DFT results

## Ru(0001) surface with a 1/4 ML p(2×2) oxygen adlayer in hcp hollow sites, Ru atom (in C10H9Ru; bonded to 10 C) of the adsorbed product of the step RuCp2 → C10H9Ru* + H* (RuCp2 dissociates at a C-H bond of a ring), coverage = 0.99/nm2
r2SCAN ΔSCF on r2SCAN+rVV10 geometries results
remark: not checked against measurements; the product may have lower forms; less sure for a transition metal in a compound
core-level Ru 3d5/2 binding-energy shift (relative to Ru bonded to 10 C in gaseous RuCp2, after adding the adsorbate-free surface's work function): -0.46 eV
initial-state part of the Ru 3d5/2 shift (relative to Ru bonded to 10 C in gaseous RuCp2, after adding the adsorbate-free surface's work function): 1.63 eV
final-state (screening) part of the Ru 3d5/2 shift (relative to Ru bonded to 10 C in gaseous RuCp2, after adding the adsorbate-free surface's work function): -2.09 eV

## Ru2Si (#62), suspended (001)-oriented film, 0.62 nm in thickness,, 10-atomic-layer slab, both surfaces Si-terminated, unrelaxed spacing of 0.24 Å to the subsurface Ru layer, T = 300 K, transport along [100]
PBEsol + non-self-consistent spin-orbit coupling on rescaled r2SCAN geometries results
remark: not checked against measurements
width-normalized ballistic conductance: 4.89 G₀/nm
Sharvin conductance per unit area: 0.618 ×10¹⁵ S/m²
ballistic conductance per area normalized to the bulk value: 1.26
ratio of electrical conductivity to that of the bulk for a common constant relaxation time: 1.44

## Ni(PF3)4 on Si-terminated NiSi2(111)
detailed balance with unit sticking on r2SCAN+rVV10//rev-vdW-DF2 results
remark: the same calculation in rev-vdW-DF2 missed its lab check on binding energies
log10 of the desorption rate constant in s⁻¹ at 200 °C: 12.2
log10 of the desorption rate constant in s⁻¹ at 300 °C: 13.0
log10 of the desorption rate constant in s⁻¹ at 400 °C: 13.6

## wurtzite Al0.75Sc0.25N with 2.08% Zn and 2.08% Hf on the cation sublattice, 0 GPa, Al34Sc12HfZnN48 quasirandom supercell, single configuration, one polar domain
DFT-PBEsol results
remark: not checked against measurements
e33 piezoelectric coefficient: 2.35 C/m2
e31 piezoelectric coefficient: -0.73 C/m2
e15 piezoelectric coefficient: -0.29 C/m2
e31,f piezoelectric coefficient of a substrate-clamped film: -2.09 C/m2

## surface reaction CHCHO* + O* ⟶ CHCO* + OH* on the Mo(111) slab
rev-vdW-DF2 results
remark: not checked against measurements
ΔE of reaction with adsorbates at infinite separation: 0.12 eV

## gas-phase reaction PI3 + H2O → PI2(OH) + HI
CCSD(T)//PBE0-D3(BJ) results
remark: not checked against measurements
298 K reaction enthalpy: 4.2 kJ mol⁻¹

## single pseudomorphic atomic layer of Cu on Ta(110)
r2SCAN+rVV10 results
remark: the added element's arrangement is assumed
surface d-band centre of Cu, referenced to the Fermi energy: -2.91 eV

## polar orthorhombic (Pca21) Hf0.5Zr0.5O2 with uncompensated vacancies on 3.12% of the O sites, (001) film at +2% biaxial strain, one quasi-random Hf16Zr16O62 cell
r2SCAN+rVV10 results
mean atomic charge of Hf from Bader analysis: 2.72 e
mean atomic charge of Zr from Bader analysis: 2.56 e
mean atomic charge of O from Bader analysis: -1.36 e

## wurtzite GaN, substitutional As impurity at the Ga site, total magnetic moment 0 μB for q = +2 and 1 μB for q = +1
DD-r2SCAN results
remark: one charge is never the lowest (negative U); such values missed their lab check
relaxation energy in charge state +2, from the equilibrium geometry of charge state +1: 1.66 eV
HR factor, q = +2, starting at the q = +1 geometry: 25
effective harmonic phonon energy of the q = +2 potential energy curve in the +2/+1 configuration coordinate diagram: 64 meV
effective harmonic phonon energy of the q = +1 potential energy curve in the +2/+1 configuration coordinate diagram: 41 meV
luminescence band width at 0 K for capture of a hole by the defect with charge +1: 0.65 eV

## quartz (SiO2) (#154), pair made of a substitutional Zr impurity at the Si site and F at an interstitial site, net charge -1 e
DFT-r2SCAN results
Bader partial charge q on one oxygen atom lying 3.1 Å from the defect center: -1.62 e
average Bader charge of 2 O atoms 3.2 Å from the defect center: -1.62 e
Bader partial charge q on one silicon atom lying 3.3 Å from the defect center: 3.24 e
Bader partial charge q on one oxygen atom lying 3.4 Å from the defect center: -1.61 e
Bader partial charge q on one oxygen atom lying 3.7 Å from the defect center: -1.61 e
average Bader charge of 2 Si atoms 4.2 Å from the defect center: 3.23 e

## molecule of C6H5NO2 in an aqueous environment, singlet, protonated at ring N; ligand, in any protonation state: picolinate
B3LYP-D4/C-PCM with no outer waters results
maximum harmonic frequency ω_max: 3461 cm-1

## clean C54-TiSi2(001) surface, butanal adsorbed, slab cell with a surface area of 1.57 nm²
transition-state theory on rev-vdW-DF2//r2SCAN+rVV10 results
remark: not checked against measurements; the adsorbed molecule has a nearly broken bond; the slab has a lower form
Arrhenius desorption activation energy of the intact molecule at 250 °C: 2.20 eV
log10 of the first-order rate constant for molecular desorption in s⁻¹ at 150 °C: -7.4
log10 of the first-order rate constant for molecular desorption in s⁻¹ at 250 °C: -2.3
log10 of the first-order rate constant for molecular desorption in s⁻¹ at 350 °C: 1.0
log10 of the first-order rate constant for molecular desorption in s⁻¹ at 450 °C: 3.5

## ligand-exchange equilibrium [TaO(OH)3(H2O)2] + C2H4O2 ⇌ [Ta(C2H3O2)(OH)4(H2O)] + H2O in water, ligand, in any protonation state: acetate
ωB97M-V/SMD//B3LYP-D4 with no outer waters results
remark: not checked against measurements, and ωB97M-V/SMD's mean absolute error on binding constants is 8.1 log units
logarithmic equilibrium constant log K at 25 °C: 4.5
standard-state reaction Gibbs free energy (25 °C): -25.5 kJ mol⁻¹

## reaction Pt(CH2CHCH2)2(g) + SiH3CH3(g) → PtSi(s) + CH3CHCH2(g) + C2H4(g) + C2H2(g) + 2 H2(g)
rev-vdW-DF2 results
remark: this method missed its lab check, putting depositions too far uphill
electronic reaction energy ΔEr: 0.35 eV
reaction Gibbs energy at 200 °C with all gaseous species at partial pressures of 1 bar: -1.90 eV
reaction Gibbs energy at 300 °C with all gaseous species at partial pressures of 1 bar: -2.31 eV
reaction Gibbs energy at 400 °C with all gaseous species at partial pressures of 1 bar: -2.73 eV

## H_i near the SiO2/4H-SiC interface on the polar c-plane faces, 7.0 Å into the 4H-SiC from interface 2, the C face, (000-1), of 4H-SiC against SiO2, bonded to 1 C + 1 Si at charge +1, bonded to 4 Si at charge -1
DFT-HSE06 results
remark: one site in one model; a metastable level; this method missed its lab check
defect level (0/-1) above EV of a-SiO2: 3.56 eV
Ec − E(0/-1), amorphous SiO2: 3.91 eV

## HfF4(100) with one added HfF4 unit, reaction Hf(CH3)* + 3 F* → HfF3(CH3)(g) at the added Hf atom (originally bonded to 6 F), A = 1.52 nm² per surface cell
r2SCAN+rVV10 results
remark: not checked against measurements
E_des of the etch product: 2.02 eV

## ZnInGaO4 (#160), substitutional Sb impurity at the Ga site, ordered host, defect charge +2, carrier scattering of phonons omitted, direction-averaged
HSE06 (partly with r2SCAN force constants) + T-matrix and Boltzmann transport results
remark: the same calculation in r2SCAN missed its lab check on dopants that give free carriers; the defect's scattering is probably a little low; the real, disordered material conducts heat much less well
defect concentration for a 10% reduction in lattice thermal conductivity at room temperature: 8.3e+19 cm⁻³

## gas-phase bond cleavage in SiHFBr2⁻ yielding SiFBr2 + H⁻
ωB97M-V//ωB97X-D3(BJ) results
remark: not checked against measurements
ΔE_diss(0 K): 3.81 eV

## Si–C bond cleavage by aqueous HF2⁻ in the low-k organosilicate cluster model Si(CH3)2(OH)-CH3, explicit solvation by 3 extra waters, 1 molar etchant, direct channel, not via an adduct
r2SCAN-D4/SMD//B3LYP-D4 results
remark: this method missed its lab check; B3LYP-D4 and ωB97M-V disagree, so the saddle may be misplaced
maximum Gibbs energy rise from the reactants or any minimum to a later transition state at 25 °C: 152.7 kJ mol⁻¹
log10 k (Eyring, per bond, k in s⁻¹, 25 °C, 1 M etchant): -14.0

## CH3CCC(CH3)O on Al/Rh-terminated RhAl(110)
rev-vdW-DF2 results
ΔZPVE on adsorption: 0.04 eV
adsorbate net charge from Bader charge analysis: -1.19 e
change in work function due to adsorption of one adsorbate per 1.01 nm²: -0.79 eV
highest harmonic vibrational frequency of the adsorbate: 3054 cm-1

## 4-layer-thick WS2 sheet with an AbA-BcB-CaC-AbA stacking arrangement, bottom-up stacking notation, uppercase anions
rev-vdW-DF2 with spin-orbit coupling results
remark: not checked against measurements
ΔV (electrostatic potential averaged over atomic sites, layer 2 − layer 1, counted from the bottom): -51.7 mV
ΔV (electrostatic potential averaged over atomic sites, layer 3 − layer 2, counted from the bottom): -60.8 mV
ΔV (electrostatic potential averaged over atomic sites, layer 4 − layer 3, counted from the bottom): -68.5 mV

## alpha-Al2O3 (#167), Fe at an interstitial site, charge 0, spin 1, about S6 symmetry, nucleus: Al with 6 O at 1.84 to 1.98 Å, 3.68 Å from the atom with the most spin, mean of 6 alike
DD-PBE0 on HSE06 geometries results
e²qQ/h of ²⁷Al: -3.41 MHz
spin density integrated over the atom's Voronoi cell: 0.001 electrons

## first intermediate in the aqueous cleavage of the Si-O bond of Si(OH)2F-OSiH3 (a cluster model of SiO2) by acid hydrolysis with H3O⁺, 2 further explicit waters, etchant at 1 mol/L, associative path; at this point: adduct
B3LYP-D4/C-PCM results
distance between the central Si and the leaving O: 1.850 Å

## amorphous In-Ga-Zn oxide (In:Ga:Zn = 3:1:1), O vacancy holding two H (charge +2)
DFT-r2SCAN results
remark: not checked against measurements; a learned potential made the glass; without the cell's charged background, about 0.2 eV higher per unit of positive charge; with the core hole its sign may differ
initial-state O 1s BE shift (avg. over non-OH O within 4 Å of the defect vs. same atoms without it, avg. of 4 sites): 0.11 eV
initial-state O 1s binding energy shift (averaged over non-hydroxyl O within 4 Å of the defect, relative to the same atoms in the defect-free structure, minimum of 4 sites): -0.04 eV
initial-state O 1s core-level shift (CLS) in binding energy, averaged over non-OH O within a 4 Å radius of the defect versus the same atoms in the pristine host, highest among 4 defect sites: 0.19 eV